{"compound": "Hg2Ga3AlIn2", "space_group": "Immm", "method": "SevenNet-l3i5 (machine-learned potential)", "lowest ω_opt(Γ) (< 0 if imaginary) [cm^-1]": -56.96}
{"compound": "Ti2PtSiGe", "space_group": "Pmc21", "method": "HISS+SOC", "density of electronic states g(E) within roughly 0.4 eV on either side of the Fermi level [states/eV per atom]": 0.383}
{"compound": "trigonal WNb6TaC4", "space_group": "P3m1, #156", "method": "optB88-vdW", "density of electronic states g(E) within roughly 0.4 eV on either side of the Fermi level [states/eV per atom]": 0.461}
{"compound": "orthorhombic CoRu2W", "space_group": "Pmm2, #25", "method": "hybrid DFT (HSE06)", "V/N [Å³/atom]": 13}